* Mn4Pt2Si in Pmmm: r2SCAN bulk modulus 126 GPa
* KMnGa₃ intermetallic in Pm-3m, No. 221: r2SCAN bulk modulus 55 GPa
* vanadium molybdenum oxide V₂MoO₈ in P2₁/m, No. 11: r2SCAN+rVV10 bulk modulus 69 GPa
* Cs2Ni3F8 in C2/m: r2SCAN+U bulk modulus 47 GPa
* NiAlO₂(OH)₂ in Pmc2₁, No. 26: r2SCAN+U bulk modulus 132 GPa
* MoF4 in C2/c: r2SCAN+U+rVV10 bulk modulus 27 GPa
* magnesium scandium zirconium oxide MgSc₂ZrO₆ in Ibca, No. 73: r2SCAN bulk modulus 169 GPa
* Ti3Ta3Mn6Ge2Si4 in P-62m: r2SCAN bulk modulus 148 GPa
* nickel chromium oxide NiCr₃O₆ in R3, No. 146: r2SCAN+U bulk modulus 227 GPa
* Na₂CoSn₅ intermetallic in I-42d, No. 122: r2SCAN bulk modulus 42 GPa
* vanadium selenide V₇Se₈ in P-3m1, No. 164: r2SCAN+D4 bulk modulus 83 GPa
* Nb₂Fe intermetallic in Cmmm, No. 65: r2SCAN bulk modulus 169 GPa